DFT results

orthorhombic YbNi2AsP [Fmm2, no. 42] by PBEsol (remark: doubtful: it relaxed to a cell whose proportions differ from the given one's by over 8%) → isotropic aggregate V_S 2.664 km s⁻¹, Debye temperature Θ_D from the average sound velocity 363.1 K
orthorhombic Rb2GeClI2Br [Immm, no. 71] by PBEsol → isotropic aggregate V_S 1.349 km s⁻¹, Debye temperature Θ_D from the average sound velocity 135.5 K